Calculated properties

[SevenNet-l3i5+D3(BJ) (machine-learned potential)] Y2O3 (P2_1/m, #11): ΔE relative to R-3c = 21.09 meV per atom
[PBEsol] monoclinic Ga2O3: ΔE relative to R-3c = -8.68 meV per atom
[PBEsol] NaMoO3 (R-3c, #167), started as R3c (remark: doubtful): ΔE relative to R-3c = 0.02 meV per atom
[PBE] Sc2O3 (R-3) (remark: doubtful: it includes the strain energy of another functional's geometry): ΔE relative to R-3c = 47.44 meV per atom
[SevenNet-l3i5 (machine-learned potential)] ferroelectric LiNbO3, started as Cc: ΔE relative to R-3c = -30.11 meV per atom